First-principles data

* alpha-Al2O3, point defect W_i, net spin 1 μB at charge -1 and 0 μB at charge -2: HSE06 (remark: one charge is never the lowest (negative U); such energies were too low in their lab check) E_em for electron capture at q = -1 (vertical, if radiative) 0.20 eV, vertical electron photoionization energy of the defect in charge state -2 2.35 eV, vertical transition energy for radiative hole capture, initial charge state -2 5.76 eV, optical ionization energy (vertical) for hole detrapping from charge -1 7.91 eV
* siloxane-terminated α-quartz SiO2(0001), band of the antisymmetric C-H stretch of CH3 bonded to Si (6 modes per cell) at the reacting site after the step SiMe3(NMe2) → SiMe3* + NMe2*, 1.4 nm² cell: PBEsol (remark: not checked against measurements; the product may have lower forms) IR band intensity per simulation cell (electric field along the surface normal) 9.5 km/mol
* adsorbed HI splitting into H* and I* on the Al/Rh-terminated RhAl (110) facet precovered with 4.9 I per nm², 1.01 nm² cell: harmonic transition-state theory on optB88-vdW//rev-vdW-DF2 (remark: the same calculation in rev-vdW-DF2 missed its lab check on clean surfaces' barriers; a lower path, on which other bonds change too, may exist) log₁₀(k_−1/s⁻¹), reverse step, per site with θ = 1 for each reacting adsorbate, T = 300 °C 1.2, decadic logarithm of the reactive sticking coefficient at 300 °C in the absence of blocking by the layer -2.3
* cubic diamond (C), Sn_C–V_C, net spin 2 μB at charge 0 and 1 μB at charge -1: r²SCAN configuration-coordinate difference ΔQ between the q = 0 and q = -1 equilibrium geometries 0.12 amu^½ Å, maximum displacement of any atom between the q = 0 and q = -1 geometries 0.01 Å
* Si at the Σ19 (116)[1-10] symmetric tilt grain boundary in bcc W, one solute atom per 0.62 nm²: r²SCAN (remark: not checked against measurements) FS segregation energy with the solute in its most stable site on either fracture surface, substitutional site in bulk W as zero (negative = bound) -2.83 eV
* amorphous In-Ga oxide (In:Ga = 2:1), 108 O atoms, defect-free, quenched sample 6: r2SCAN with semicore states (remark: such values missed their lab check; a learned potential made the glass) absolute oxygen-17 quadrupolar coupling C_Q averaged over all oxygen atoms 3.79 MHz, mean abs(C_Q) of ¹⁷O (58 sites, O–metal CN = 3) 4.87 MHz, mean abs(C_Q) of ¹⁷O (50 sites, O–metal CN = 4) 2.54 MHz
* reaction intermediate of IrHF5 + BH3 → IrH2F4 + BH2F (ligand exchange, gas phase), quartet, whose only reacting bonds are the old B-H and the new B-F: PW6B95-D3(BJ)//ωB97X-D3(BJ) (remark: not checked against measurements; strong spin-orbit coupling is left out) enthalpy relative to the separated reactants at 298 K -184.0 kJ/mol
* TiN/Al0.67Sc0.33N/TiN stack in short circuit ((0001)-oriented wurtzite film, Ti-terminated (111) electrodes), 8 cation planes thick, ordered alloy with zigzag chains of the rarer cation, rock-salt TiN strained to fit the film, abrupt single-domain model, with Ta in place of the metal of the electrode's first plane at its top interface, polarized toward the top interface: TASK on r2SCAN+rVV10 geometries (remark: the same calculation in HSE06 missed its lab check; the electrode is strained by up to 5.6%) electron barrier Φ_e at the interface with negative bound polarization charge 0.92 eV, Schottky barrier for electrons Φ_Bn (P toward the contact) 1.87 eV, E_F − E_V at the interface that the polarisation points away from 3.09 eV, φ_Bp at the interface where P points from the film into the electrode 2.14 eV
* AlN(10-10), with one F on each top Al and one H on each top N, after replacing 3.2 N per nm² by 3 F each, reaction N(surface) + 3 HF(g) → 3 F(surface) + NH3(g), 0.93 nm² cell: rev-vdW-DF2//r2SCAN+rVV10 (remark: not checked against measurements; a rebuilt layer, which a real surface needn't reach) mean ΔE_rxn from zero up to this coverage -2.84 eV, coverage-averaged reaction energy, 2.2 nm⁻² → this coverage -3.16 eV
* the reaction O2* → 2 O* on Rh(211) precovered with 2.8 CH2CHCH2 per nm², 1.07 nm² cell: harmonic transition-state theory on optB88-vdW//rev-vdW-DF2 (remark: the same calculation in rev-vdW-DF2 missed its lab check on clean surfaces' barriers; the layer rearranges into a higher form than its reference, and a lower one may exist) log₁₀(k_−1/s⁻¹), reverse step, per site with θ = 1 for each reacting adsorbate, T = 300 °C -7.2
* aqueous-phase Si-C oxidation of Si(OH)2F-CH2SiH3 (cluster model of either SiC or SiCO) by H2SO5, 3 further explicit waters, etchant at 1 mol/L, its parts already together, multistep oxidation: ωB97M-V/SMD//B3LYP-D4 (remark: this method missed its lab check) E_elec(RC) rel. to isolated reactants -43.9 kJ/mol, TS1 electronic energy relative to infinitely separated reactants (Si-O bond forming, H transferring) 10.9 kJ/mol, relative electronic energy of the adduct intermediate (separated reactants set to zero) 4.0 kJ/mol, relative electronic energy of the product complex (separated reactants set to zero) -364.9 kJ/mol
* single Cu adatom on a coherently strained Ag bilayer on a substrate of Ru(0001): r2SCAN+rVV10 (remark: the added element's arrangement is assumed) shortest adatom–Ag bond length at the saddle point of the hop with the lowest activation energy 2.52 Å, adatom height at the transition state of the easiest hop, relative to the clean surface's outermost atom 1.93 Å, QTAIM (Bader) charge at the saddle point of the lowest-barrier hop 0.10 e, size of the adatom's Hirshfeld spin moment at the activated state of the easiest hop 0.00 μ_B